DFT results

Q: What does WC give for a (110)-oriented surface of ruthenium monoboride (RuB) [I4₁md] (7.0 Å thin film)?
A: The work function is 4.36 eV.

Q: What does DFT (PBEsol) give for the neutral V(Sn) defect (site 1 of 5) in Sn₁₂ScLa₃ [P4/mmm] (32-atom simulation cell)?
A: The average DOS within approximately ±0.4 eV of the Fermi level is 0.563 states/eV per atom.

Q: What does r2SCAN meta-GGA give for Pb₄CaBa [Pnma]?
A: The average DOS within approximately ±0.4 eV of the Fermi level is 0.461 states/eV per atom.

Task: estimate the r2SCAN+D3(BJ) result for RaBa₃F₈ [Pm-3m].
Answer: m_h* (harmonic average over directions) 2.993 m_0, highest Gamma-point phonon wavenumber of the calculated cell 320.3 cm-1 and alloy formation enthalpy from the Fm-3m parent compounds RaF₂ and BaF₂ 2.437 meV per atom

Task: estimate the r2SCAN meta-GGA result for the neutral V(Ge) defect (site 3 of 3) in NiSrGe₂ [P2/m] (32-atom simulation cell).
Answer: average DOS within approximately ±0.4 eV of the Fermi level 0.497 states/eV per atom

Q: What does DFT (PBEsol) give for a (100)-oriented film of Ni₂Pt₆Nb (around 11 Å in thickness, indices relative to the ordered structure's axes, outermost Pt exchanged for Ir)?
A: The average DOS within approximately ±0.2 eV of the Fermi level is 1.141 states/eV per atom.

Q: What does SOGGA give for the neutral V(Y) defect in yttrium nickelate (YNiO₃) [R-3c] (40-atom simulation cell) (remark: doubtful)?
A: The degree of spin polarisation around E_F is -0.13 %.

Task: estimate the PBEsol+DMFT result for beta-nickel pyrophosphate (remark: not the ground state).
Answer: computed E_gap 6.14 eV

Q: What does DFT (PBEsol) give for the Hg(In) defect (site 6 of 7) in GaIn₇As₆Sb₂ [Pm] (1 out of 14)?
A: The ΔE_sub is 0.91 eV.

Task: estimate the HSE06 hybrid DFT result for MgBa₂S₂Br₂ [Fmmm].
Answer: volume 29.3 Å³ per atom

Q: What does rVV10 give for Ti₂Mo₂HfS₅Se₅ [Cm]?
A: The formation energy from the elements is -0.97 eV/atom.

Q: What does r2SCAN meta-GGA give for Ir₆Ti₆Zr₅Y [Cm] (pair in the middle configuration) (remark: doubtful: the cell, or its vacuum, may be too small for this result)?
A: The pair binding energy (negative = bound) is -0.017 eV.